First-principles data

| formula | system | functional | remark | result |
|---|---|---|---|---|
| m-ZrO2(-111) hydroxylated with 4.5 bridging OH nm⁻² | reaction [C4H9S]* + Ru(EtCp)2 → EtCp* + [C4H9S]Ru(EtCp)* (Ru(EtCp)2 = bis(ethylcyclopentadienyl)ruthenium) at a full inhibitor layer of butanethiol (bound by BuSH + OH* → C4H9S* + H2O; 3.0 per nm²), less one molecule per cell,, 1.33 nm² cell | optB88-vdW//r²SCAN+rVV10 | not checked against measurements; the separated products may be too high | ΔEr for non-interacting reactants going to non-interacting products 2.77 eV |
| amorphous InGaZnO4 with a low mass density of 4.75 g cm⁻³ | Ga atom (bonded to 5 O; 3.29 Å from the defect) at interstitial H (charge +1; as a hydroxyl; nearest metals Zn at 2.6 Å, In at 2.6 Å, In at 2.7 Å, Ga at 3.3 Å and Ga at 3.6 Å) | LAK on r²SCAN geometries | such values missed their lab check; a learned potential made the glass; includes a lasting rearrangement of the glass | ⁷¹Ga quadrupole coupling C_Q (eQV_zz/h) 16.6 MHz |